r²SCAN+rVV10 run on otherwise clean Si(001)-2×1, reaction PH* → P* + H* (decomposition of an adsorbed fragment; the group's H moves to a surface Si atom that is two bonds from its site) bridging the two atoms of one dimer (Si and Si), 2.36 nm² cell finished: H-Si distance at the transition state (a bond that the reaction forms) = 1.68 Å, P-H distance at the transition state (a bond that the reaction breaks) = 2.05 Å, lower bound on the transition state's imaginary frequency = 770 cm-1